{"formula": "a-InGaZnO4 cooled at a rate of 3 × 10¹² K/s", "case": "O atom (bonded to 1 In and 2 Ga; 2.30 Å from the defect) at interstitial H (charge -1; as H on metal; nearest metals Ga at 1.7 Å, Zn at 1.9 Å, Ga at 2.4 Å, Ga at 2.6 Å and Ga at 3.2 Å)", "xc": "r2SCAN", "remark": "not checked against measurements; a learned potential made the glass; usually not the lowest form at this charge; without the cell's charged background, about 0.2 eV higher per unit of positive charge; with the core hole its sign may differ", "initial-state ΔBE(O 1s) vs. the O mean in the defect-free film [eV]": 0.02, "initial-state ΔBE(O 1s) vs. the same atom without the defect [eV]": -0.59}